r2SCAN run on tetragonal yttrium nickel manganese germanide Y2Ni3MnGe4 [P-4m2, tetragonal], -1.6% biaxial strain in the (001) plane finished: lattice strain perpendicular to the (001) planes = 1.657 %
HSE06 run on Ba3CaAg4Se2Te2F4 [I4mm], +1.6% biaxial strain in the (001) plane finished: lattice strain perpendicular to the (001) planes = -2.139 %
r2SCAN run on tetragonal silicon carbide [P-4m2, tetragonal], -1% biaxial strain in the (001) plane finished: lattice strain perpendicular to the (001) planes = 0.553 %
HSE06 run on tetragonal magnesium orthogermanate [I-42d, tetragonal], +3% biaxial strain in the (001) plane finished: lattice strain perpendicular to the (001) planes = -3.167 %
r2SCAN run on tetragonal Fe-Rh-Pt compound Fe2Rh5Pt [I4/mmm, tetragonal], +1.5% biaxial strain in the (001) plane finished: lattice strain perpendicular to the (001) planes = -1.696 %
r2SCAN run on tetragonal Sc-Ti-Pd compound ScTiPd6 [P4/mmm, tetragonal], -2% biaxial strain in the (001) plane finished: lattice strain perpendicular to the (001) planes = 2.409 %
PBEsol run on tetragonal CrCu2GeSe4 [I-42m, tetragonal], +1.5% biaxial strain in the (001) plane finished: lattice strain perpendicular to the (001) planes = -2.380 %
r2SCAN run on tetragonal strontium palladium tin phosphide SrPd2SnP [I4mm, tetragonal], +1.2% biaxial strain in the (001) plane finished: lattice strain perpendicular to the (001) planes = -1.385 %